First-principles data

DFT (PBEsol) run on FeCo2Pt in C2/m finished: ⟨d_NN⟩ (Pt site, 14-fold coordination) = 2.688 Å